Computed values

rMGGAC gives Ba2MnNbO6 (barium manganese niobium oxide) (Fm-3m, cubic) (spins alternating (111) planes) a density of states within about 0.4 eV of the Fermi level of 0.261 states/eV per atom and a largest spin moment on one atom of 3.770 μB.